According to rev-vdW-DF2, the step from cyclo[C(CHCH2)CH(O)CHCHCHCH]* and O* (initial state) to cyclo[C(CHCH)CH(O)CHCHCHCH]* and OH* (final state) on the Ru(10-15) facet (remark: not checked against measurements) has an energy change of the surface reaction, each species adsorbed on its own of 0.28 eV.
At the optB88-vdW//rev-vdW-DF2 level, CHCHCHCHCCH* → CHCCHCHCCH* + H* on Mo(111) (remark: not checked against measurements) shows an energy change of the surface reaction, each species adsorbed on its own of -0.90 eV.